Formula & Space group & System & Method & Result \\
\hline
SnTiSi$_2$O$_8$ & Immm & - & PBE & heat of formation -2.33 eV atom⁻¹ \\
barium calcium zirconium oxide Ba$_4$CaZr$_5$O$_{15}$ & Cmmm & -2% uniaxial strain along [001] & rigid-ion Morse (force field) & V/N 14.4 Å3/atom \\
GaBNSb & R3m & - & rev-vdW-DF2 & V/N 15.4 Å3/atom \\
Y$_6$AlC$_2$Pb & P4/mmm & -1% biaxial strain in the (001) plane & LDA & V/N 21.8 Å3/atom \\